Q: What does r2SCAN+rVV10 give for one Bi atom on suspended single-layer 1H-WS2 containing one W vacancy (remark: not checked against measurements; a trap on the path costs more to leave; leaving the opening costs more)?
A: The trans-sheet penetration energy barrier measured from the as-landed position is 1.56 eV.

Task: estimate the HSE06+rVV10 on r2SCAN+rVV10 geometries result for a single Ca adatom on suspended graphene with a tetravacancy made by removing one C atom and its three neighbours, each of its 6 edge atoms terminated by one H (remark: not checked against measurements; leaving the opening costs more).
Answer: trans-sheet penetration energy barrier measured from the as-landed position 0.49 eV

Q: What does HSE06+rVV10 on r2SCAN+rVV10 geometries give for GaSe monolayer, free-standing, with one top-side Se point vacancy and one K atom (remark: not checked against measurements; may not be converged)?
A: The through-sheet diffusion barrier from above, starting at the landing site is 3.52 eV and the penetration barrier from below, relative to the landing site is 3.53 eV.

Task: estimate the r2SCAN+rVV10 result for Fe single atom on pristine 1T-phase HfSe2 monolayer, free-standing (remark: not checked against measurements).
Answer: trans-sheet penetration energy barrier measured from the as-landed position 2.22 eV

Q: What does r2SCAN+rVV10 give for isolated Al atom on defective free-standing ML 1H-MoSe2 (one V_Se, upper Se sublayer) (remark: not checked against measurements; assumes that the spin changes freely)?
A: The through-sheet diffusion barrier from above, starting at the landing site is 2.89 eV and the penetration barrier from below, relative to the landing site is 1.83 eV.

Q: What does RPBE on r2SCAN+rVV10 geometries give for single Ru atom on a freestanding h-BN sheet, one layer thick, with a divacancy (remark: not checked against measurements; the saddle is unconfirmed; assumes that the spin changes freely; leaving the opening costs more)?
A: The trans-sheet penetration energy barrier measured from the as-landed position is 1.17 eV.

Q: What does HSE06+rVV10 on r2SCAN+rVV10 geometries give for Pd single atom on defective free-standing 1H-MoSe2 monolayer with a four-atom vacancy (1 Mo + 3 neighbouring Se) cut from the upper side (remark: not checked against measurements; leaving the opening costs more)?
A: The through-sheet diffusion barrier from above, starting at the landing site is 0.55 eV.

Q: What does RPBE on r2SCAN+rVV10 geometries give for single Zn atom on freestanding 1H-phase MoSe2 monolayer with two Se vacancies on opposite faces at nearest sites (remark: not checked against measurements; assumes that the spin changes freely)?
A: The trans-sheet penetration energy barrier measured from the as-landed position is 2.56 eV.

Q: What does rev-vdW-DF2 on r2SCAN+rVV10 geometries give for Ga single atom on freestanding 1H-MoS2 (monolayer) with a 21.8° tilt grain boundary of 5-7 dislocation cores and S-S bonds (remark: not checked against measurements; assumes that the spin changes freely)?
A: The trans-sheet penetration energy barrier measured from the as-landed position is 1.36 eV.

Q: What does r2SCAN+rVV10 give for one Fe atom on a perfect GaSe monolayer without a substrate (remark: not checked against measurements; a trap on the path costs more to leave)?
A: The trans-sheet penetration energy barrier measured from the as-landed position is 0.05 eV.

Q: What does RPBE on r2SCAN+rVV10 geometries give for one Cr atom on defect-free freestanding single-layer 1H-MoS2 (remark: not checked against measurements; assumes that the spin changes freely)?
A: The trans-sheet penetration energy barrier measured from the as-landed position is 2.63 eV.

Task: estimate the rev-vdW-DF2 on r2SCAN+rVV10 geometries result for single Ir atom on S-deficient freestanding monolayer 1T-TiS2, with a closest pair of S atoms removed from the top and bottom surfaces (remark: not checked against measurements; the empty opening is metastable; assumes that the spin changes freely).
Answer: trans-sheet penetration energy barrier measured from the as-landed position 0.90 eV and ΔE‡ for passage through the sheet from the most stable site 1.03 eV